First-principles data

compound  system  method  remark  result
second transition state for Sn–O bond cleavage in Sn(OH)3-OSn(OH)3 (SnO2 cluster model) by H3PO4 in aqueous solution  1 further explicit water, etchant at 1 mol/L, a path on which the metal first binds the new group; at this point: H transfer  ωB97M-V/SMD//B3LYP-D4  -  Sn-O Wiberg bond order (bond to the leaving group) 0.55; intrinsic atomic orbital charge on the central Sn 2.00 e; intrinsic atomic orbital charge on the leaving O -0.92 e
first intermediate for Sn-O bond breaking with aqueous HF2⁻ as the etching species (SnO2 represented by the Sn(OH)3-OSn(OH)3 cluster)  6 further explicit waters, etchant at 1 mol/L, a path on which the metal first binds the new group; at this point: with the bond whole and a new group other than water on the metal  ωB97M-V/SMD//B3LYP-D4  -  Sn-O Wiberg bond order (bond to the leaving group) 0.42; intrinsic atomic orbital charge on the central Sn 1.98 e; intrinsic atomic orbital charge on the leaving O -0.85 e; Sn-F Wiberg bond order (new bond) 0.42
the first intermediate in the aqueous cleavage of the Sn-O bond of SnF3-OSi(OH)3 (a cluster model of a silicate of Sn) by F⁻  3 further explicit waters, etchant at 1 mol/L, a path on which the metal first binds the new group; at this point: with the bond whole and a new group other than water on the metal  ωB97M-V/SMD//B3LYP-D4  -  Sn-O Wiberg bond order (bond to the leaving group) 0.55; intrinsic atomic orbital charge on the central Sn 2.11 e; intrinsic atomic orbital charge on the leaving O -1.06 e
the first transition state in the aqueous cleavage of the Sn-O bond of Sn(OH)F2-OSn(OH)3 (a cluster model of SnO2) by F⁻  3 further explicit waters, etchant at 1 mol/L, a path on which the metal first binds the new group; at this point: Sn-F forms and H transfer  ωB97M-V/SMD//B3LYP-D4  the vibrations don't confirm a saddle  Sn-O Wiberg bond order (bond to the leaving group) 0.44; intrinsic atomic orbital charge on the central Sn 2.07 e; intrinsic atomic orbital charge on the leaving O -0.86 e
first transition state (TS1) for HF2⁻ attack on Sn(OH)3-OSn(OH)3 (a cluster representing SnO2) leading to Sn–O bond rupture in water  2 further explicit waters, etchant at 1 mol/L, a path on which the metal first binds the new group; at this point: Sn-F forms and H transfer  ωB97M-V/SMD//B3LYP-D4  -  Sn-O Wiberg bond order (bond to the leaving group) 0.41; intrinsic atomic orbital charge on the central Sn 1.97 e; intrinsic atomic orbital charge on the leaving O -0.85 e; Sn-F Wiberg bond order (forming bond) 0.04
first transition state in the aqueous cleavage of the Sn-O bond of SnF3-OSi(OH)3 (a cluster model of a silicate of Sn) by HCl  3 further explicit waters, etchant at 1 mol/L, its parts already together, a path on which the metal first binds the new group; at this point: Sn-Cl forms  ωB97M-V/SMD//B3LYP-D4  -  Sn-O Wiberg bond order (bond to the leaving group) 0.59; intrinsic atomic orbital charge on the central Sn 2.03 e; intrinsic atomic orbital charge on the leaving O -1.03 e; Sn-Cl Wiberg bond order (forming bond) 0.25